Simulation summary

Formula, Case, Method, Remark, "Imaginary frequency of H with host atoms frozen, lowest of three modes [cm-1]", "ν_2 of H (fixed host, ν_1 ≤ ν_2 ≤ ν_3) [cm-1]", Highest of the three H vibrational frequencies with host atoms fixed [cm-1]
excess hydrogen atom in a-TaC, "in one cell, at the highest saddle of the easiest endless path, with nearby atoms C 1.41, Ta 1.94, Ta 1.95, Ta 2.36 Å away", r2SCAN, a learned potential made the glass, 776, 768, 1660